DFT results

Within r2SCAN meta-GGA, the potassium silver carbide KAgC₂ (space group P4₂/mmc) is found to have a hole mass (harmonic mean over directions) of 1.966 m_e.

Within HSE06 hybrid DFT, AuBa₂IO₂ (space group R3̄m) (remark: doubtful) is found to have a hole mass (harmonic mean over directions) of 3.988 m_e.

An isolated sheet of AsSe₂ (space group C2/m) (layer count 3) was studied in r²SCAN+D3(BJ), where its hole mass (harmonic mean over directions) equals 0.183 m_e.

Within r2SCAN meta-GGA, Na₂O₆TeZr (space group R3̄) is found to have a hole mass (harmonic mean over directions) of 3.057 m_e.

An isolated sheet of ClHOTh (space group R3̄m) (layer count 1) was studied in r²SCAN+D3(BJ) (remark: doubtful), where its hole mass (harmonic mean over directions) equals 1.572 m_e.

HfPt₂S₃Se₃ (space group Cm) was studied in r²SCAN+D3(BJ), where its hole mass (harmonic mean over directions) equals 0.381 m_e.

ordered SnHf₀.₂₅Zr₀.₇₅S₃ (space group Pm) was studied in DFT (PBEsol), where its hole mass (harmonic mean over directions) equals 0.617 m_e and its energy of mixing from SnZrS3 and SnHfS3 in the Pnma structure equals 0.090 meV/atom.

Ca₅SeSrTe₅ (space group Cm) was studied in r2SCAN meta-GGA, where its hole mass (harmonic mean over directions) equals 0.372 m_e and its energy of mixing from Sr6SeTe5 and Ca6SeTe5 in the C2/m structure equals 5.508 meV/atom.

MgBiO3 (space group R-3) was studied in r2SCAN meta-GGA, where its hole mass (harmonic mean over directions) equals 1.721 m_e.

Within DFT (PBEsol), arsenopyrite-type AsFeSe is found to have a hole mass (harmonic mean over directions) of 1.698 m_e.

Within DFT (PBEsol), ordered Cd₀.₂Zn₀.₈Se₀.₂Te₀.₈ (space group Imm2) is found to have a hole mass (harmonic mean over directions) of 0.188 m_e, a shear modulus (Hill average) of 22.28 GPa, a Young's modulus (Hill average) of 58.30 GPa, a Poisson's ratio (Hill average) of 0.308 and a longitudinal speed of sound in a polycrystal of 3.742 km/s.

the sodium indium rhodium selenide Na₄In₃RhSe₈ (space group R3̄m) was studied in TPSS (remark: doubtful), where its hole mass (harmonic mean over directions) equals 0.984 m_e.

Within r²SCAN+D3(BJ), ordered Cd₀.₇₅Zn₀.₂₅S₀.₇₅Se₀.₂₅ (space group Cm) is found to have a hole mass (harmonic mean over directions) of 0.405 m_e.

An isolated sheet of rhombohedral Bi₂Te₃ (space group R3̄m) (layer count 3) was studied in rev-vdW-DF2, where its hole mass (harmonic mean over directions) equals 1.140 m_e.

Ba5Sb2O2 (space group C2/m) was studied in DFT (PBEsol), where its hole mass (harmonic mean over directions) equals 1.147 m_e.

the zirconium platinum nickel germanide Zr₃Pt₂NiGe₃ (space group Imm2) was studied in r2SCAN meta-GGA, where its hole mass (harmonic mean over directions) equals 0.452 m_e.

Within rev-vdW-DF2, a sheet of ZrSnS4 (space group Pmn21) (1 layer) (remark: doubtful: the gap is so narrow that the bands may be inverted) is found to have a hole mass (harmonic mean over directions) of 0.333 m_e.

Within BEEF-vdW, the barium scandium gold telluride BaScAuTe₃ (space group Cmcm) (remark: doubtful: the gap is so narrow that the bands may be inverted) is found to have a hole mass (harmonic mean over directions) of 0.248 m_e.

the barium gallium oxide BaGa₄O₇ (space group P6₃/m) was studied in r²SCAN-L, where its hole mass (harmonic mean over directions) equals 1.823 m_e.

Within mBJ, Ca₃GeN₃ (space group R3̄) is found to have a hole mass (harmonic mean over directions) of 1.328 m_e.

Within HLE16, ordered GeS₀.₂₅Se₀.₇₅ (space group Cmc2₁) is found to have a hole mass (harmonic mean over directions) of 0.523 m_e.

Within r²SCAN+D3(BJ), the cesium palladium selenide Cs₂PdSe₂ (space group Pbam) is found to have a hole mass (harmonic mean over directions) of 0.954 m_e.

Within PBEsol+D3(BJ), CuAlSeS (space group Cc) is found to have a hole mass (harmonic mean over directions) of 0.501 m_e.

NO₂SrTa (space group I4cm) was studied in MS-B86bl, where its hole mass (harmonic mean over directions) equals 0.542 m_e.

Within HSE12, AgCNO (space group P2₁/m) is found to have a hole mass (harmonic mean over directions) of 1.419 m_e.

Within r2SCAN meta-GGA, the scandium chromium fluoride Sc₂CrF₈ (space group C2/m) (remark: doubtful) is found to have a hole mass (harmonic mean over directions) of 3.562 m_e.

O₈SeTe₃ (space group Pm) was studied in r²SCAN+D3(BJ), where its hole mass (harmonic mean over directions) equals 1.452 m_e and its median energy of the optical transitions equals 6.798 eV.

Within AK13, ordered RbInSe₁.₅S₀.₅ (space group Pm) (remark: doubtful) is found to have a hole mass (harmonic mean over directions) of 1.153 m_e.

Within DFT (PBEsol), AsCoO₄ (space group Imma) (remark: doubtful) is found to have a hole mass (harmonic mean over directions) of 3.630 m_e.

ordered AuInTe₀.₂₅Se₁.₇₅ (space group Pm) was studied in GAM, where its hole mass (harmonic mean over directions) equals 0.612 m_e and its energy of mixing from AuInTe2 and AuInSe2 in the I-42m structure equals 1.798 meV/atom.

Within PBEsol+U, the potassium lithium vanadium oxide KLi₂VO₄ (space group I4̄2m) (remark: doubtful) is found to have a hole mass (harmonic mean over directions) of 2.872 m_e.

Within r²SCAN+rVV10, the strontium aluminum bismuth oxide Sr₂AlBiO₆ (space group I4/m) (remark: doubtful) is found to have a hole mass (harmonic mean over directions) of 1.275 m_e.